First-principles data

Formula, Symmetry, Theory, Result, measured
CrAlF6, No. 148, r2SCAN+U and HSE06, ε_inf 2.20; ionic permittivity 2.85; refractive index 1.48; optical anisotropy Δn 0.008; reflectance in the transparent region below the gap 0.038; electronic polarisability 6.12 Å³ per formula unit, -
NaBH4, No. 137, HSE, ε_inf 2.45; refractive index 1.56; optical anisotropy Δn 0.016; reflectance in the transparent region below the gap 0.048; electronic polarisability 4.16 Å³ per formula unit, NaBH4 (Fm-3m): refractive index = 1.547 (at 589 nm)
GaBaSbS4, No. 11, r2SCAN and r2SCAN+rVV10, ε_inf 5.48; ionic permittivity 10.8; refractive index 2.34; optical anisotropy Δn 0.168; reflectance in the transparent region below the gap 0.161; electronic polarisability 26.9 Å³ per formula unit, -
W2TeSe3, No. 156, HSE, ε_inf 12.1; refractive index 3.48; optical anisotropy Δn 1.311; reflectance in the transparent region below the gap 0.307; electronic polarisability 24.6 Å³ per formula unit, -
ReOF4, C2/c, r2SCAN+rVV10 and HSE06, ε_inf 2.40; ionic permittivity 1.70; refractive index 1.55; optical anisotropy Δn 0.052; reflectance in the transparent region below the gap 0.046; electronic polarisability 6.22 Å³ per formula unit, -
SrGeS3, No. 12, HSE, ε_inf 4.90; refractive index 2.21; optical anisotropy Δn 0.183; reflectance in the transparent region below the gap 0.142; electronic polarisability 16.2 Å³ per formula unit, -
NaLa(CO3)2, Pmc21, r²SCAN, ε_inf 2.91; ionic permittivity 6.25; refractive index 1.71; optical anisotropy Δn 0.133; reflectance in the transparent region below the gap 0.068; electronic polarisability 11.1 Å³ per formula unit, -
PrNaO2, No. 141, r²SCAN, ε_inf 3.68; ionic permittivity 14.4; refractive index 1.92; optical anisotropy Δn 0.014; reflectance in the transparent region below the gap 0.099; electronic polarisability 7.17 Å³ per formula unit, -
V4Ag2CaO12, No. 125, HSE, ε_inf 4.13; refractive index 2.03; optical anisotropy Δn 0.017; reflectance in the transparent region below the gap 0.116; electronic polarisability 32.4 Å³ per formula unit, -
W2NiLa2Ba2O12, No. 166, HSE, ε_inf 4.45; refractive index 2.11; optical anisotropy Δn 0.087; reflectance in the transparent region below the gap 0.127; electronic polarisability 32.3 Å³ per formula unit, -
ZnSb2O6, P42/mnm, r²SCAN, ε_inf 4.21; ionic permittivity 7.50; refractive index 2.05; optical anisotropy Δn 0.082; reflectance in the transparent region below the gap 0.119; electronic polarisability 12.6 Å³ per formula unit, -
BaCa6O(PO4)4, R-3m, r²SCAN, ε_inf 2.90; ionic permittivity 8.39; refractive index 1.70; optical anisotropy Δn 0.000; reflectance in the transparent region below the gap 0.068; electronic polarisability 33.7 Å³ per formula unit, -